First-principles data

crystal  case  method  remark  γ_DW [mJ/m²]  barrier for the whole wall to move one step, with oxygen staying in its cation tetrahedron [mJ/m²]  zero-barrier field for whole-wall motion (T = 0 K, oxygen remaining in its tetrahedral cation cage) [MV/cm]  ΔP across the wall (O staying in its cation tetrahedron) [μC/cm2]  normal expansion at the domain wall, δ_⊥ [pm]
head-to-tail 90° (011) wall in oIII-phase (Pca21) Hf0.5Zr0.5O2  a twin that exchanges b and c, by the operation (a,c,-b), cations ordered in planes that alternate along a  r²SCAN+rVV10  not checked against measurements  612.2  102.8  8.4  76.5  6